Calculated properties

Calculations on trigonal Ag₃BiSe₃ in P3̄1m with HSE06 yield a calculated direct band gap of 0.98 eV and a calculated E_g^SOC of 0.53 eV.

With HSE06, we obtain for AgCdAlTe3 in C2221 a calculated direct band gap of 1.87 eV and a calculated E_g^SOC of 1.63 eV.